DFT results

We ran r2SCAN on Sr2PdAu [No. 11] and found that its mean Bader basin volume (Sr) is 21.0 Å³, its mean Bader basin volume (Pd) is 35.0 Å³ and its mean Bader basin volume (Au) is 36.6 Å³.
When Zr6CrSn2 [No. 189] is calculated with r2SCAN, the field gradient Vzz (Cr) is 6.38 ×10²¹ V/m², the field gradient's asymmetry (Cr) is 0.00, the quadrupole coupling size (Cr) is 23.1 MHz, the highest NQR line (Cr) is 11.6 MHz, the field gradient Vzz (Sn) is 11.6 ×10²¹ V/m² and the field gradient's asymmetry (Sn) is 0.03.
When Y12Pd5In [No. 71] is calculated with r2SCAN, the elastic constant (C11) is 102 GPa, the elastic constant (C12) is 39.1 GPa, the elastic constant (C13) is 47.7 GPa, the elastic constant (C22) is 94.8 GPa, the elastic constant (C23) is 40.1 GPa and the elastic constant (C33) is 108 GPa.
We ran r2SCAN shifted to the HSE06 gap on raspite-type PWO and found that its refractive index at 589 nm (along b) is 2.24, its refractive index at 589 nm (at 53° from c) is 2.27 and its refractive index at 589 nm (at 35° from a) is 2.34. Experimentally, it has a refractive index of 2.27 (raspite, at 589 nm).
We ran r2SCAN + SOC on Fr2RbH3 [No. 139] and found that its valence spin splitting is 0.00 meV, its valence spin splitting coefficient α is 0.00 eV Å, its conduction spin splitting is 0.00 meV and its conduction spin splitting coefficient α is 0.00 eV Å.
When Cs10Po4S [No. 87] is calculated with r2SCAN+rVV10, the energy above hull is 34 meV/atom, the cohesive energy is 2.51 eV/atom, the density is 4.23 g/cm³ and the formation energy with spin-orbit coupling is -1.083 eV/atom.
When TiNiPdSn [No. 216] is calculated with HSE06, the calculated band gap is 0.00 eV.
We ran r2SCAN+rVV10 on C9H7ClO2 [P21/c] and found that its volume is 9.4 Å³/atom.
We ran r2SCAN+rVV10 shifted to the HSE06 gap on AgBi3Te5 [No. 12] and found that its calculated onset above band gap is 0.29 eV, its onset of direct absorption at 10 per μm is 1.34 eV, its direct absorption at 589 nm is 94 per μm and its efficiency of an ideal solar cell 0.5 μm thick by direct absorption is 16.2 %.
We ran r2SCAN on Sc2CoIr5B2 [No. 127] and found that its electrons per atom (filled shells, B 2p) is 2.6 and its band centre from the Fermi level (filled shells, B 2p) is -5.39 eV.
We ran r2SCAN on LiBaHoS3 [No. 63] and found that its mean electron mass is 0.49 m_e.
When NiCoS4 [No. 14] is calculated with r2SCAN, the states at the Fermi level is 0.16 per eV per atom.